Ga₄In [C2/m] was studied in BLYP (remark: doubtful: it relaxed to a cell whose proportions differ from the given one's by over 8%), where its V/N equals 26 Å^3/atom.

EuGe2-type barium disilicide (-2.4% strain applied along the [112̄0] axis) was studied in DFT-r2SCAN, where its ⟨ε⊥⟩ equals 0.652 %.